{"compound": "Mg8LaSb6", "space_group": "R-3", "system": "Pb substituting for Sb, 1 in 12", "method": "DFT (PBEsol)", "remark": "doubtful", "density of states within about 0.4 eV of the Fermi energy [states/eV per atom]": 0.180}
{"compound": "Zn2Au2Pd3Ni", "space_group": "Fmmm, #69", "method": "SevenNet-l3i5 (machine-learned potential)", "θ_D from elastic constants [K]": 252.4}
{"compound": "hexagonal RuScSi(10-10) slab", "system": "17.8 Å slab", "method": "HISS+SOC", "remark": "doubtful: it includes the strain energy of another functional's geometry", "surface energy γ [J m⁻²]": 2.54}
{"compound": "1T-ZrTe2", "system": "substitutional Pb impurity at the Zr site (Pb_Zr), substituted fraction x = 1/9", "method": "optB88-vdW", "density of states within about 0.4 eV of the Fermi energy [states/eV per atom]": 0.381}